Calculated properties

formula  space group  case  functional  remark  result
the aqueous cleavage of the Si-Si bond of SiF3-SiH3 (a cluster model of silicon) by OH⁻ with N(CH3)4⁺  -  3 further explicit waters, etchant at 1 mol/L, its parts already together, an alternative to the lowest path found, associative path  LC-ωPBE-D3(BJ)/SMD//B3LYP-D4  this method missed its lab check; rough, as a constrained structure stands in for a saddle  overall free-energy barrier ΔG‡ (25 °C, largest climb from the reactants or any earlier minimum) 94.0 kJ mol⁻¹
interstitial O atom in the vicinity of the a-SiO2/a-InGaZnO4 interface  -  5.7 Å into the amorphous InGaZnO4 from interface 1, bonded to 1 In + 1 O + 1 Zn at charge +2, bonded to 2 Ga + 1 In + 1 Zn at charge -2, Fermi level at the VBM of amorphous InGaZnO4, against O2 molecules  r2SCAN  one site in one model; includes a wider rearrangement of the stack; the defect moves or rebonds away from this site; not converged with the cell's size; its depth differs with its charge; not checked against measurements  formation energy (q = -2) 3.10 eV
α-quartz SiO2  P3221  F on O's site next to a vacancy of O, net spin 1 μB at charge 0 and 0 μB at charge -1, in a metastable form at charge 0  r2SCAN  it has rearranged away from the named sites; such energies were too low in their lab check  vertical photoionization energy for electron emission from charge state -1 5.36 eV; vertical emission energy for radiative hole capture at charge state -1 1.25 eV
anatase (TiO2)  -  point defect Ni(Ti), μ_tot(q = -1) = 1 μB, μ_tot(q = -2) = 2 μB  r2SCAN + one-dimensional multiphonon theory with HSE06 coupling  the carrier changes its orbital on the way; the host also self-traps holes; from an extrapolated curve; other routes probably dominate; such values missed their lab check badly, and real capture can be far faster  σ_p (direct multiphonon, 300 K, q = -2) 3.3e-17 cm²
Hf(CH3O)(MeCp)2(NH3) adsorbed on Hf/N-terminated HfN(100)  -  -  rev-vdW-DF2  this method missed its lab check  E_f [Hf(s)/CH4(g)/H2O(g)/NH3(g)/H2(g) references] 8.52 eV
diamond cubic Si  -  Sn(Si)–Ni(i) complex, charge +1, spin 1/2, about Cs symmetry, nucleus: Si with 4 Si at 2.34 to 2.47 Å and 1 Ni at 2.37 Å, 2.37 Å from the atom with the most spin, mean of 2 alike  r2SCAN on HSE06 geometries  sensitive to the k-mesh; the isotropic part lacks core polarization  Si-29 contact hyperfine constant 3.09 MHz; anisotropic ²⁹Si hyperfine constant b (A∥ = a + 2b) -2.51 MHz
Mo2C  No. 60  point defect Ti(i)  r2SCAN  not checked against measurements  heat of solution of Ti from bulk titanium 4.12 eV
gaseous WOCl4(C2H4)  -  name: tetrachloro(ethylene)oxotungsten  binary-encounter-Bethe (BEB) theory on G0W0 levels//ωB97X-D3(BJ)  not checked against measurements  maximum total electron ionization cross section σ_max 24.9 Å²; peak position of the electron-impact ionization cross section 72 eV